| Formula | Space group | Case | Theory | Remark | Result | observed |
|---|---|---|---|---|---|---|
| cubic AlCLi | F-43m | - | DFT (r2SCAN) | - | volume 10 Å³/atom | - |
| Be(OH)2 | P212121 | gap: G0W0, wavelength: 157, thickness: 500 | G₀W₀@r2SCAN | - | calculated band gap by G0W0 to which the spectrum is moved 9.11 eV | - |
| tetragonal Mo2S2TaTi2 | I4/mmm | - | DFT (r2SCAN) | - | share of sunlight that a flat surface absorbs 46 %; plasmonic quality −ε1/ε2 at 633 nm 0.00; reflectance at 633 nm 52 %; transmittance of daylight through a film 10 nm thick 28 %; contrast of the reflectance between polarisations at 633 nm 0 points; ratio of the second-greatest to the greatest of the three principal plasma energies 1 | - |
| cubic RhRuTi6 | Pm-3 | - | DFT (r2SCAN) | - | density 6.49 g/cm³; cohesive energy 5.33 eV/atom; states at Fermi level 1.30 per eV per atom | - |
| CaZrSe2 | R-3m | - | DFT (r2SCAN) | - | volume 23 Å³/atom | - |
| tetragonal GaMo2Nb | P42/mmc | - | r2SCAN+rVV10 | - | net moment 0.0 μB/atom | - |
| B1 zinc oxide | - | - | r2SCAN+U | - | net moment 0.0 μB/atom | ZnO (P63mc): saturation moment per atom = 0.0045 μB (298 K, defect-induced magnetism, 480 nm thick film, maximum versus thickness; bulk is diamagnetic, SQUID magnetometry) |
| LaAlN2 | I-42d | - | DFT (r2SCAN) | - | density 5.71 g/cm³; energy above competing phases 170 meV/atom; cohesive energy 5.70 eV/atom | - |
| orthorhombic Ga2Ge2MgO8 | Cmce | - | DFT (r2SCAN) | - | mean electron mass 0.30 m_e | - |
| hexagonal B2PrPt6 | P6/mmm | - | r2SCAN+rVV10 | - | spin polarisation of the current, negative for the minority spin 0.0 %; root-mean-square Fermi velocity 7.95 10⁵ m/s; lowest plasma frequency of any direction 5.09 eV; resistivity times mean free path 13.6 10⁻¹⁶ Ω m²; resistivity times mean free path, along the best axis 13.4 10⁻¹⁶ Ω m²; resistivity times mean free path, along the worst axis 13.9 10⁻¹⁶ Ω m² | - |
| Li2AlCl5 | P-1 | - | r2SCAN+rVV10 | without LO-TO splitting | top optical phonon 503 cm-1 | - |
| full-Heusler BiDyPd2 | - | compare: mixture | DFT (LDA) | 4f levels left out | calculated band gap in LDA 0.00 eV | - |
| LiPdF2 | P63/mmc | - | DFT (r2SCAN) | - | density 5.93 g/cm³; energy above competing phases -1 meV/atom; cohesive energy 3.98 eV/atom; states at Fermi level 0.13 per eV per atom | - |
| orthorhombic NbPZr | Pnma | - | DFT (r2SCAN) | - | energy of formation -1.2 eV/atom | - |
| SrHg2In2 | I4/mmm | - | DFT (r2SCAN) | - | spread of the superconducting gap over the Fermi surface in r2SCAN 27 %; coherence length without defects in r2SCAN 834 nm; London penetration depth without defects in r2SCAN 43 nm; product of λ and the phonons' mean square energy in r2SCAN 41 meV²; logarithmic mean energy of the phonons that couple in r2SCAN 5.8 meV | - |
| Sc2CuGe2 | C2/m | - | DFT (r2SCAN) | - | calculated band gap 0.0 eV | - |